Crystal, Space group, Case, Method, Result
AgMgBi, F-43m, at p = 3 GPa, HSE, lowest optical phonon at the zone centre (negative if imaginary) 128.1 cm⁻¹
CsBiS₂, R3m, -, MACE-MPA-0 (machine-learned potential), lowest optical phonon at the zone centre (negative if imaginary) 37.84 cm⁻¹
Pb₅Se₄Te, R-3m, at p = 8 GPa, PET-MAD-S 1.6 (machine-learned potential), lowest optical phonon at the zone centre (negative if imaginary) 39.02 cm⁻¹
wurtzite BeTe, P63mc, -0.75% biaxial strain in the (11-20) plane, GGA-PBEsol, lowest optical phonon at the zone centre (negative if imaginary) 64.24 cm⁻¹; mean lattice thermal conductivity at 300 K 69.80 W/(m K); lattice thermal conductivity across the c axis at 300 K 71.25 W/(m K); lattice thermal conductivity along the c axis at 300 K 66.90 W/(m K); mean lattice thermal conductivity at 300 K with a single isotope of each element 131.6 W/(m K)